Calculated properties

[HSE06 on r2SCAN geometries] amorphous In-Zn-O with In:Zn = 2:1, In atom (bonded to 5 O; 3.41 Å from the defect) at interstitial H (charge +1; as a hydroxyl; nearest metals Zn at 2.4 Å, In at 2.6 Å, In at 2.8 Å, In at 2.8 Å and In at 3.4 Å) (remark: such values missed their lab check, which had only other elements; a learned potential made the glass; includes a lasting rearrangement of the glass): C_Q(¹¹⁵In) = 134 MHz
[r2SCAN+rVV10 on rev-vdW-DF2 geometries] bare CoSi2(111), ending in a Si-Co-Si trilayer, ordered monolayer of the carboxylic acid C7H6O2 (R-COOH → RCOO* + ½ H2, R = phenyl), 3.28 molecules per nm², 2 per cell (remark: this kind of calculation missed its lab check; such changes were mostly too negative): ΔWF upon coating = -2.60 eV
[HSE06-D3(BJ)//r2SCAN+rVV10] Si(110) with a monolayer of H (one on each outermost Si atom), etch step (*Si)Si(OH)3 + HF(g) → *SiH + SiF(OH)3(g) (HF breaking the last Si-Si back bond; once the site has reacted with 2 H2O), 1.25 nm² supercell (remark: its k-points omit Γ, so the gap may be too wide): calculated energy gap Eg of the thin slab with its surface states prior to the reaction = 2.50 eV, slab valence band maximum (VBM) including surface states, relative to vacuum, before reaction = -5.47 eV, lowest unoccupied level of the slab relative to the vacuum level before reaction = -2.96 eV, calculated energy gap Eg of the thin slab with its surface states at the transition state = 2.18 eV
[DD-PBE0 on HSE06 geometries] beta-Si3N4 (space group P63/m), Mg on Si's site next to Ti on Si's site, charge -1, spin 1/2, about C1 symmetry, nucleus: Si with 4 N at 1.72 to 1.74 Å, 1.74 Å from the atom with the most spin, the lower in isotropic coupling's size of 2 such: net unpaired spin inside the atomic Voronoi polyhedron = 0.006 electrons
[r2SCAN ΔSCF on HSE06 geometries] heterostructure of SiO2 on 4H-SiC with (11-20) substrate orientation, Si atom (bonded to 2 O at 1.64 to 1.77 Å and 2 C at 1.86 to 1.88 Å; 3.2 Å from the defect's centre; 0.7 Å into the 4H-SiC from the interface) at a Si vacancy (charge +2; 0.7 Å into the 4H-SiC from the interface) in a stack (remark: atoms' shifts narrowly missed their lab check; one small model of the interface; includes a wider rearrangement of the stack; atoms move off their sites; the frozen core made Si's shifts 12% too large in test molecules): ΔBE (Si 2p, same atom, with defect minus without) = 2.10 eV
[TASK] near-interface oxygen vacancy in the a-HfO2/a-SiO2 stack with 2 La substituted for 2 Hf next to the vacancy, 2.7 Å deep in a-HfO2, measured from interface 1 (remark: one site in one model; the glass itself may hold the carrier; includes a wider rearrangement of the stack; the same calculation in HSE06 missed its lab check): (0/-1) charge transition level above the VBM of amorphous HfO2 = 4.40 eV, (-1/-2) charge transition level above the VBM of amorphous HfO2 = 5.27 eV
[RPBE on r2SCAN geometries] tungsten silicide (WSi2) (space group #139), iridium diffusion by exchange with a vacancy, on the W sublattice, in a pair with one W vacancy (remark: the same calculation in r2SCAN missed its lab check; may not be converged with the cell's size; an upper bound): extrinsic diffusion activation energy (fixed vacancy concentration) = 5.94 eV
[DFT (r2SCAN)] amorphous In-Ga-O with In:Ga = 1:2, O atom (bonded to 3 In; 3.90 Å from the defect) at interstitial H (charge +1; as a hydroxyl; nearest metals Ga at 2.4 Å, Ga at 2.5 Å, In at 2.6 Å, Ga at 2.9 Å and In at 3.3 Å) (remark: such values missed their lab check; a learned potential made the glass; includes a lasting rearrangement of the glass): C_Q(¹⁷O) = 5.58 MHz, electric-field-gradient (EFG) asymmetry η = 0.71
[PBEsol ΔSCF on HSE06 geometries] amorphous SiO2 on amorphous InGaZnO4 (model 2), Si atom (bonded to 3 O at 1.63 to 1.64 Å and 1 N at 1.70 Å; bonded to the added N; 5.7 Å into the amorphous SiO2 from the other interface) at an O vacancy with added NH (charge 0; 6.3 Å into the amorphous SiO2 from the interface) in a stack (remark: atoms' shifts narrowly missed their lab check; one small model of the interface; the frozen core made Si's shifts 12% too large in test molecules): Si 2p binding energy shift relative to the average inside the defect-free amorphous SiO2 = -0.13 eV, initial-state (IS) core-level shift ΔEIS of Si 2p, with the mean binding energy inside the defect-free amorphous SiO2 taken as zero = -0.02 eV, Si 2p binding energy shift arising from final-state effects, relative to the average line inside the amorphous SiO2 in the absence of the defect = -0.11 eV
[r2SCAN with a full core hole] amorphous In-Ga-O with In:Ga = 1:5, mean spectrum of 8 random O atoms, defect-free quenched configuration #7, spectral broadening 1 eV, measured ZnO peak used as the energy calibration standard (remark: such values missed their lab check; a learned potential made the glass): rising-edge energy at 0.25 Mb in the O K-edge absorption spectrum = 532.47 eV, absorption-weighted mean photon energy ⟨E⟩ at the O K edge from 528 to 548 eV = 538.96 eV, 1st peak energy in O K-XANES (of 2 peaks) = 534.7 eV, O K-edge NEXAFS peak energy (2nd peak out of 2) = 538.0 eV
[r2SCAN+rVV10] α-cristobalite SiO2(101) with 2.4 OSiMe3 and 2.4 OH per nm², F atom (bonded to Si of the surface) of reacted SF4 (split into CH3F3S (with CH3 from the slab, with no bond to the surface) and F (on Si)), coverage 0.61 per nm² (remark: one of several forms of this termination; other products may be lower): length of the F-Si bond to the substrate = 1.61 Å, height above the topmost non-hydrogen atom of the adsorbate-free surface = -0.8 Å
[DFT (r2SCAN)] S on the Si site at the coincidence interface between tetragonal MoSi2(110) and Ti-terminated TiN(111), substituting at the Si site of greatest compression, areal density one solute per 0.71 nm², 4:9 cell matching, rotation angle 0.1°, TiN in-plane strains of 0.9% and 0.6% (remark: not checked against measurements; an idealized interface, with no sites tried inside the TiN): segregation energy E_seg (zero: solute substituting in bulk MoSi2, negative: bound) = -1.08 eV
[rev-vdW-DF2] adsorbed Mn6 cluster on otherwise adsorbate-free wurtzite ZnO(10-10), non-reacted adsorption configuration (remark: the same calculation in r2SCAN+rVV10 missed its lab check; a larger cell may hold a lower, longer shape; the flat form isn't level): heaped or upright form energy, taken relative to the flat-lying form = -0.01 eV
[r2SCAN with HSE06 band edges] cubic SrTiO3 (space group Pm-3m), Pb on Ti's site, in the growth that favours it most, with chemical potentials relative to the elements of -1.39 eV for Pb and -8.87 eV for Ti (remark: not checked against measurements): E_form at the VBM (q = 0) = 1.04 eV, E_form at the VBM (q = -2) = 7.25 eV, defect formation energy at mid-gap = 1.04 eV
[HISS + transition-state theory with a kT/h prefactor] a regular Hf-O bond near the interface of HfO2 on In-terminated InP(001), 3.0 Å into the amorphous HfO2 from interface 1, the upper cation-terminated (001) face of InP against HfO2, total charge 0, reaction: Hf-O + H2 → Hf-H + H-O (remark: one path at one site in one model; the bonds that change differ from those named; may include a change elsewhere in the stack; not checked against measurements): log10 of the forward rate constant (s⁻¹) from the ZPE-corrected barrier at 125 °C = 5.7, log10 of the forward rate constant (s⁻¹) from the ZPE-corrected barrier at 400 °C = 8.9, decadic logarithm of the ZPVE-corrected rate constant of the reverse reaction in s⁻¹ at 125 °C = 4.7, decadic logarithm of the ZPVE-corrected rate constant of the reverse reaction in s⁻¹ at 400 °C = 8.3
[r2SCAN+rVV10] initially bare Cu(100), after adsorbing 1.0 F per nm², reaction 1/2 F2(g) → F(surface), 1.01 nm² cell (remark: this method missed its lab check): average ΔE of reaction over the coverage range from zero to the present coverage = -3.31 eV
[DFT (r2SCAN)] amorphous In-Zn oxide (In:Zn = 1:2), Zn atom (bonded to 4 O at 1.92 to 2.02 Å), defect-free, quenched sample 6 (remark: such values missed their lab check; a learned potential made the glass): ⁶⁷Zn C_Q = -15.5 MHz, electric-field-gradient (EFG) asymmetry η = 0.58
[harmonic transition-state theory on r2SCAN+rVV10//rev-vdW-DF2] reaction Mo((CH3)3CNH)((CH3)3CN)N* + H* → Mo((CH3)3CN)N* + (CH3)3CNH2* on Mo/N-terminated β-Mo2N(001) (remark: the same calculation in rev-vdW-DF2 missed its lab check on barriers; the program warned about an electronic state; the barrier may be far too high, as the path may not begin at the reactant's lowest pose; only an estimate, as no saddle converged): log10 of the reverse rate constant in s⁻¹ at 300 °C, per site at unit coverages = 5.2
[rev-vdW-DF2] the reaction CH3OH* → CH2OH* + H* on Al-terminated D023-ZrAl3(110) (remark: not checked against measurements): surface reaction energy ΔE, each adsorbate in its own cell = -0.09 eV
[r2SCAN ΔSCF on r2SCAN+rVV10 geometries] bare Pd(111), C atom (bonded to O and Mo, and to 2 Pd of the surface) of intact adsorbed Mo(CO)6, coverage 0.95 per nm² (remark: its lab check passed, but had no case like this; at best metastable, as a reacted form is lower): C 1s core-level binding energy relative to EF (calibrated against one experimental peak) = 285.41 eV
[harmonic transition-state theory on optB88-vdW//rev-vdW-DF2] the reaction SiBr2N(CH3)2* → N(CH3)2* + SiBr2* on Si-terminated HfSi(210) (axes b < c < a) (remark: the same calculation in rev-vdW-DF2 missed its lab check on barriers; a bond is so stretched that an adsorbate may be little more than its pieces; the barrier may be far too high, as the path may not begin at the reactant's lowest pose): log10(k1/s⁻¹), forward step, T = 200 °C = 0.1, log10(k1/s⁻¹), forward step, T = 300 °C = 2.4, log10(k1/s⁻¹), forward step, T = 400 °C = 4.1
[harmonic transition-state theory on RPBE//rev-vdW-DF2] reaction Ni(dmap)2* → Ni(dmap)* + dmap* on Al/Ni-terminated NiAl(110) precovered with 1.8 dmap per nm², 1.64 nm² cell, dmap: 1-dimethylamino-2-propoxide (remark: the layer rearranges into a higher form than its reference, and a lower one may exist; the search may have missed a lower arrangement of the layer; DFT didn't follow the whole path; may be too fast, as any rise to the separated fragments isn't counted; the reactant is unbound in this method, so this means little): log10(k1/s⁻¹), forward step, T = 200 °C = -6.8, log10(k1/s⁻¹), forward step, T = 300 °C = -3.4, log10(k1/s⁻¹), forward step, T = 400 °C = -1.1
[TASK on r2SCAN geometries] bulk AlP (F-43m) in which 1.56% of the aluminum sites are occupied by silicon (impurity density 3.8×10²⁰ cm⁻³), neutral dopants on a regular lattice, r2SCAN cell of the dopant-free crystal, SOC off (remark: not checked against measurements): EF − E_CBM = 0.229 eV
[LAK with a full core hole on r2SCAN geometries] amorphous In-Ga-O with In:Ga = 2:1, O atom (of a hydroxyl; neighbours In at 2.23 Å (which has 6 O), In at 2.26 Å (5 O); H at 0.971 Å; 0.97 Å from the defect) at interstitial H (charge +1; as a hydroxyl; nearest metals In at 2.6 Å, In at 2.6 Å, In at 2.8 Å, Ga at 2.8 Å and Ga at 3.0 Å), 1 eV broadening applied, energy calibrant: measured ZnO peak (remark: not checked against measurements; a learned potential made the glass): oxygen K-edge photoabsorption cross section at peak 1 of 3 = 1.38 Mb, cross section at the 2nd of 3 maxima in the O K-edge NEXAFS = 1.13 Mb, O K-edge XANES peak cross-section (peak 3 of 3) = 0.38 Mb